[DFT (r2SCAN)] monoclinic Fe2 K5 P4 (#5): E_f = -0.43 eV per atom
[DFT (r2SCAN)] ScZrBi (I4/mmm): E_f = -0.44 eV per atom
[DFT (PBE)] orthorhombic Ca1 Cl3 Li1 (#36): E_f = -2.17 eV per atom
[hybrid DFT (HSE06)] orthorhombic B2 Nb1 O6 Rb1 (#31): E_f = -2.60 eV per atom
[DFT (PBE)] tetragonal In3 Mg1 (#139): E_f = -0.04 eV per atom
[r²SCAN+U] SrCoO3 (P4/mmm): E_f = -1.86 eV per atom
[DFT (PBEsol)] double perovskite Na2LiAlH6: E_f = -0.25 eV per atom
[DFT (PBE)] perovskite SmRhO3: E_f = -2.10 eV per atom
[r²SCAN+U] triclinic F6 Fe1 Mg1 (#2): E_f = -2.74 eV per atom
[DFT (r2SCAN)] tetragonal B2 Hf1 Nb1 (#123): E_f = -0.59 eV per atom
[DFT (PBE)] HfBe2 (P6/mmm): E_f = -0.17 eV per atom
[DFT (r2SCAN)] trigonal Bi1 O6 Ru1 Tc1 (#149): E_f = -1.36 eV per atom
[r²SCAN+rVV10] monoclinic TaO2Cl (tantalum dioxychloride) (#11): E_f = -2.67 eV per atom
[r²SCAN+U] cubic strontium titanate (#221): E_f = -3.46 eV per atom; vs expt.: formation enthalpy = -1672.4 kJ/mol (298 K)
[DFT (PBE)] tetragonal PrOI (praseodymium oxyiodide) (#129): E_f = -2.63 eV per atom
[r²SCAN+rVV10] ScSiSe3 (R-3): E_f = -1.22 eV per atom